H + Ca system (two neutral atoms in free space), lowest electronic state found, classical scattering by the repulsive part of the potential, by centre-of-mass energy by scalar-relativistic CCSD(T) (remark: not checked against measurements; less sure, as one determinant describes the pair poorly) => cross section for momentum transfer at an energy of 100 eV 0.839 Å², cross section for momentum transfer at an energy of 300 eV 0.353 Å², cross section for momentum transfer at an energy of 1000 eV 0.102 Å², cross section for momentum transfer at an energy of 3000 eV 0.0267 Å²
an isolated pair of neutral F and Te atoms, lowest electronic state found, classical scattering by the repulsive part of the potential, by centre-of-mass energy by scalar-relativistic CCSD(T) (remark: not checked against measurements) => cross section for momentum transfer at an energy of 100 eV 3.25 Å², cross section for momentum transfer at an energy of 300 eV 1.99 Å², cross section for momentum transfer at an energy of 1000 eV 0.969 Å², cross section for momentum transfer at an energy of 3000 eV 0.451 Å²